Compound & Symmetry & System & Theory & Remark & ⁷³Ge principal hyperfine coupling constant of smallest magnitude [MHz] & Principal HFCC A(⁷³Ge), intermediate in magnitude [MHz] & Germanium-73 hyperfine interaction along the principal axis of strongest coupling [MHz] \\
\hline
Ge & - & lattice vacancy (VGe), at the measured lattice, charge -1, spin 1/2, about Cs symmetry, nucleus: Ge with 4 Ge at 2.45 to 2.49 Å, 2.49 Å from the atom with the most spin & HSE06 & probably depends on the cell's size; sensitive to the k-mesh; the isotropic part lacks core polarization & -6.85 & -7.64 & -11.8 \\
β-Si3N4 & P6_3/m & Ge–O complex (GeSi–ON), charge 0, spin 1/2, on the N site with 3 Si at a mean 1.73 Å, about Cs symmetry, nucleus: Ge with 3 N at 1.84 to 1.86 Å, part of the defect and with the most spin & HSE06 & this charge is never the stable one; the isotropic part lacks core polarization & -489 & -489 & -557 \\